Calculated properties

Formula	Space group	System	Functional	Remark	Result
NbN (niobium nitride)	P-6m2, no. 187	platinum impurity atoms dissolved, chemical potentials bounded by the elemental phases or spontaneous vacancy formation, competing compounds not considered	RPBE on r²SCAN geometries	not checked against measurements	equilibrium E_a for interstitial diffusion from the ground-state site, Nb-rich 8.59 eV; equilibrium E_a for interstitial diffusion from the ground-state site, N-rich 10.50 eV
TiB2 (titanium diboride)	P6/mmm, no. 191	tin impurity atoms dissolved, chemical potentials bounded by the elemental phases or spontaneous vacancy formation, competing compounds not considered	optB86b-vdW on r²SCAN geometries	not checked against measurements; may not be converged with the cell's size; this route is in doubt	equilibrium E_a for interstitial diffusion from the ground-state site, Ti-rich 10.02 eV; equilibrium E_a for interstitial diffusion from the ground-state site, B-rich 12.71 eV
TaN (tantalum nitride)	P-6m2, no. 187	beryllium impurity atoms dissolved, chemical potentials bounded by the elemental phases or spontaneous vacancy formation, competing compounds not considered	RPBE on r²SCAN geometries	not checked against measurements	equilibrium E_a for interstitial diffusion from the ground-state site, Ta-rich 3.92 eV; equilibrium E_a for interstitial diffusion from the ground-state site, N-rich 5.80 eV
Ni2Si (dinickel silicide)	Pnma, no. 62	antimony impurity atoms dissolved, chemical potentials bounded by the elemental phases or spontaneous vacancy formation, competing compounds not considered	PBEsol on r²SCAN geometries	not checked against measurements; this route is in doubt	equilibrium E_a for interstitial diffusion from the ground-state site, Ni-rich 7.17 eV; equilibrium E_a for interstitial diffusion from the ground-state site, Si-rich 5.29 eV